First-principles data

[r2SCAN meta-GGA] rhombohedral AlPd₄YMg₂ (No. 166), point defect La_Y, 1 of 4 replaced: average DOS within approximately ±0.4 eV of the Fermi level = 0.390 states/eV per atom
[HSE12] AuBi2Sb (R-3m), neutral Bi vacancy, 28-atom cell: average DOS within approximately ±0.4 eV of the Fermi level = 0.397 states/eV per atom
[HSE06 hybrid DFT] orthorhombic Zn₆Pt₅ (No. 71), neutral point defect V_Zn (13-fold site), periodic cell with 33 atoms: average DOS within approximately ±0.4 eV of the Fermi level = 0.201 states/eV per atom
[BLYP] rhombohedral Au₇K₄Ge₂ (No. 166), point defect Al_Ge, 1 of 4 replaced: average DOS within approximately ±0.4 eV of the Fermi level = 0.240 states/eV per atom
[TM] Ti3MoSi4 (Pmmm): average DOS within approximately ±0.4 eV of the Fermi level = 0.607 states/eV per atom
[optB86b-vdW] monoclinic Rh₆Mg₅P (No. 12): average DOS within approximately ±0.4 eV of the Fermi level = 0.381 states/eV per atom
[DFT-LDA] Ni2CuAl5 (P2): average DOS within approximately ±0.4 eV of the Fermi level = 0.313 states/eV per atom
[HSE06 hybrid DFT] rhombohedral Ga₆Au₆NiCo₂ (No. 146): average DOS within approximately ±0.4 eV of the Fermi level = 0.413 states/eV per atom
[r2SCAN meta-GGA] cubic RhFe₇ (No. 229), point defect Mn_Rh, 1 of 4 replaced: average DOS within approximately ±0.4 eV of the Fermi level = 0.680 states/eV per atom, spin polarisation in the vicinity of the Fermi level = -59.11 %, net spin magnetisation per cell = 82.33 μ_B, max. atomic spin moment m_s = 3.329 μ_B
[rev-vdW-DF2] SrPt3P (C2/m): average DOS within approximately ±0.4 eV of the Fermi level = 0.427 states/eV per atom
[SG4] orthorhombic Al₅Ag₄Ca₂ (No. 69), point defect Cd_Al (site 3 of 3), 1 of 15 replaced: average DOS within approximately ±0.4 eV of the Fermi level = 0.325 states/eV per atom
[DFT-LDA] Cr3Si-type V₃Ge: average DOS within approximately ±0.4 eV of the Fermi level = 1.311 states/eV per atom
[r2SCAN meta-GGA] monoclinic PtLaGeSi (No. 11), point defect Al_Ge, 1 of 8 replaced: average DOS within approximately ±0.4 eV of the Fermi level = 0.353 states/eV per atom
[TM] tetragonal Sc₈GeAs₅ (No. 82), point defect Lu_Sc (site 2 of 2), 1 of 16 replaced: average DOS within approximately ±0.4 eV of the Fermi level = 0.855 states/eV per atom
[r2SCAN meta-GGA] tetragonal In₂ZnLaMg (No. 119), neutral point defect V_Mg, periodic cell with 25 atoms: average DOS within approximately ±0.4 eV of the Fermi level = 0.417 states/eV per atom
[HSE06 hybrid DFT] orthorhombic MoNbSi (No. 62), neutral point defect V_Nb, periodic cell with 24 atoms: average DOS within approximately ±0.4 eV of the Fermi level = 0.462 states/eV per atom
[r²SCAN+rVV10] monoclinic NiSr₂Ge₂ (No. 12), neutral point defect V_Ni, periodic cell with 30 atoms: average DOS within approximately ±0.4 eV of the Fermi level = 0.549 states/eV per atom
[rev-vdW-DF2] orthorhombic Mo₅B₂P (No. 69): average DOS within approximately ±0.4 eV of the Fermi level = 0.639 states/eV per atom
[r2SCAN meta-GGA] MgTi2C (R-3m), neutral Mg vacancy, 28-atom cell (remark: doubtful: the average over energy may be far from the value at the Fermi level itself, and can even change the other way): average DOS within approximately ±0.4 eV of the Fermi level = 0.517 states/eV per atom
[r2SCAN meta-GGA] SnGe3 (Cmcm): average DOS within approximately ±0.4 eV of the Fermi level = 0.041 states/eV per atom
[DFT-LDA] hexagonal InY₃N₂ (No. 194), neutral point defect Y_In, periodic cell with 36 atoms: average DOS within approximately ±0.4 eV of the Fermi level = 0.504 states/eV per atom
[BEEF-vdW] orthorhombic Zn₃AuSr₂ (No. 69): average DOS within approximately ±0.4 eV of the Fermi level = 0.625 states/eV per atom
[MS1] CuFe2S3 (Pnma), P substituting for S (next to 2 Cu and 2 Fe), 1 in 12 (remark: doubtful: the run may have ended in a false, metastable or unconverged electronic or spin state): average DOS within approximately ±0.4 eV of the Fermi level = 0.640 states/eV per atom
[DFT (PBEsol)] pyrite-type PdSe₂, point defect Sb_Pd, 1 of 8 replaced: average DOS within approximately ±0.4 eV of the Fermi level = 0.549 states/eV per atom
[HSE06 hybrid DFT] tetragonal Mo₄WNb₃ (No. 123): average DOS within approximately ±0.4 eV of the Fermi level = 0.468 states/eV per atom
[DFT (PBEsol)] Ni2Ge (P63/mmc), Fe substituting for Ni (11-fold site), 1 in 24: average DOS within approximately ±0.4 eV of the Fermi level = 0.584 states/eV per atom, spin polarisation in the vicinity of the Fermi level = -2.06 %, net spin magnetisation per cell = 1.51 μ_B, max. atomic spin moment m_s = 1.210 μ_B
[rMS-RPBEl] cubic AgAuZrMg (No. 216), point defect Hf_Zr, 1 of 8 replaced: average DOS within approximately ±0.4 eV of the Fermi level = 0.468 states/eV per atom
[DFT (PBEsol)] PdSe (R3m), neutral Se vacancy, 30-atom cell: average DOS within approximately ±0.4 eV of the Fermi level = 0.481 states/eV per atom
[r2SCAN meta-GGA] tetragonal Pd₂Y₃ (No. 127): average DOS within approximately ±0.4 eV of the Fermi level = 0.955 states/eV per atom
[HSE06 hybrid DFT] hexagonal AlSc₃N₂ (No. 194), point defect C_N, 1 of 16 replaced: average DOS within approximately ±0.4 eV of the Fermi level = 0.260 states/eV per atom
[AM05] orthorhombic Cr₃C₂ (No. 63), point defect N_C (6-fold site), 1 of 12 replaced: average DOS within approximately ±0.4 eV of the Fermi level = 0.785 states/eV per atom
[DFT (PBEsol)] tetragonal ZrHf₄C₅ (No. 139), neutral point defect Hᵢ, periodic cell with 50 atoms: average DOS within approximately ±0.4 eV of the Fermi level = 0.139 states/eV per atom